First-principles data

FeCo in Cmmm / PBEsol / density of states within about 0.2 eV of the Fermi energy 0.876 states/eV per atom / spin polarization ratio near the Fermi energy -64.01 % / largest local spin magnetic moment μ_spin 2.619 μ_B [observed: Fe0.5Co0.5 (alloy): ordered moment = 2.9 μB (for Fe, neutron diffraction)]
SnSeTe in P-3m1, lattice fixed to that of MoSeTe / rVV10 / density of states within about 0.2 eV of the Fermi energy 0.615 states/eV per atom / elastic stiffness coefficient c11 75.47 GPa / elastic stiffness coefficient c12 38.53 GPa / elastic stiffness coefficient c13 82.60 GPa / elastic stiffness coefficient c33 94.61 GPa / elastic stiffness coefficient c44 -7.56 GPa
Sn7NaK in P3m1, lattice fixed to that of KNaPb7 / r²SCAN+SOC / density of states within about 0.2 eV of the Fermi energy 0.494 states/eV per atom
Ti3HfSi3Ge in Pm, -1% strain applied along the [001] axis / PBE / density of states within about 0.2 eV of the Fermi energy 0.298 states/eV per atom / strain-induced change in total energy 0.741 meV per atom / σ (uniaxial, tension positive) -1.576 GPa
GeZnSe2 in P4mm, P = 6 GPa / r²SCAN+rVV10 / density of states within about 0.2 eV of the Fermi energy 0.296 states/eV per atom / average band velocity magnitude at E_F 4.856 10⁵ m/s
TiSe2 (titanium diselenide), atomically thin sheet / rev-vdW-DF2 / density of states within about 0.2 eV of the Fermi energy 0.307 states/eV per atom
Ga3In2PSb4 in R3m / WC (remark: doubtful: the k-mesh, or the interpolation on it, may be too coarse) / density of states within about 0.2 eV of the Fermi energy 0.080 states/eV per atom
face-centered cubic nickel / LDA / density of states within about 0.2 eV of the Fermi energy 1.715 states/eV per atom / average band velocity magnitude at E_F 2.785 10⁵ m/s / spin polarization ratio near the Fermi energy -78.01 % / largest local spin magnetic moment μ_spin 0.594 μ_B [observed: ordered moment = 0.6 μB (fcc, for Ni, 0 K, neutron diffraction)]
RuNiCo2 in R3m / PBE / density of states within about 0.2 eV of the Fermi energy 1.402 states/eV per atom / average band velocity magnitude at E_F 2.729 10⁵ m/s / spin polarization ratio near the Fermi energy -35.07 % / largest local spin magnetic moment μ_spin 1.712 μ_B
AlCoMo2 in F-43m / LDA (remark: doubtful) / density of states within about 0.2 eV of the Fermi energy 0.621 states/eV per atom
In2BAs3 in P3m1 / PBE / density of states within about 0.2 eV of the Fermi energy 0.070 states/eV per atom
InAg2Mg in Fm-3m, lattice fixed to that of MgAg2Cd / PBEsol / density of states within about 0.2 eV of the Fermi energy 0.201 states/eV per atom / average band velocity magnitude at E_F 14.18 10⁵ m/s
NbRuP2 in P3m1, P = 6 GPa / PBE / density of states within about 0.2 eV of the Fermi energy 0.855 states/eV per atom / average band velocity magnitude at E_F 3.469 10⁵ m/s
rock-salt niobium monocarbide in Fm-3m / MS2 / density of states within about 0.2 eV of the Fermi energy 0.353 states/eV per atom / average band velocity magnitude at E_F 8.407 10⁵ m/s
GaCsO2 in P4/mmm, lattice fixed to that of TlGaO2 / rev-vdW-DF2 / density of states within about 0.2 eV of the Fermi energy 0.219 states/eV per atom / average band velocity magnitude at E_F 2.911 10⁵ m/s
TiHfGeSi3 in C2, -0.5% strain applied along the [100] axis / r²SCAN / density of states within about 0.2 eV of the Fermi energy 0.322 states/eV per atom